Computed values

Na<sub>4</sub>BaTe<sub>2</sub> (space group No. 6) (wavelength: 1550, thickness: 10) was studied in r2SCAN+rVV10, where its polarised reflectance contrast ΔR at 1550 nm equals 55 points.